First-principles data

With DD-PBE0 on HSE06 geometries, we obtain for In on Ge's site next to S on Ge's site in diamond-cubic Ge (space group Fd-3m) (at the measured lattice, charge 0, spin 1/2, about C3v symmetry, nucleus: Ge with 4 Ge at 2.45 to 2.46 Å, 3.92 Å from the atom with the most spin, mean of 6 alike) (remark: the cell is far too small for this state; sensitive to the k-mesh; rough, as it's sensitive to the k-mesh; the isotropic part lacks core polarization) an isotropic ⁷³Ge hyperfine constant of -19.3 MHz and a ⁷³Ge dipolar hyperfine constant T (A∥ = a_iso + 2T) of -0.45 MHz.
Calculations on Ag at the Ge position in rutile GeO2 (charge 0, spin 1/2, about D2h symmetry, nucleus: Ge with 6 O at 1.82 to 1.92 Å, 3.48 Å from the atom with the most spin, mean of 4 alike) with r2SCAN on HSE06 geometries (remark: the isotropic part lacks core polarization) yield an isotropic ⁷³Ge hyperfine constant of -1.51 MHz and a ⁷³Ge dipolar hyperfine constant T (A∥ = a_iso + 2T) of -0.38 MHz.